DFT results

Within r²SCAN, Hf3C2S in P6_3/mmc, no. 194 (substrate: Al(111)) is found to have a misfit strain for the best simple lattice match to Al(111) of 16.0 %, a lattice mismatch strain on Al(111) (best symmetry-preserving match) of 3.0 %, a misfit strain ε on Al(111) (optimal simple match with symmetry preserved) of 16.0 % and a minimum coincidence cell area A_min on Al(111) (misfit ≤ 2%) of 90 Å².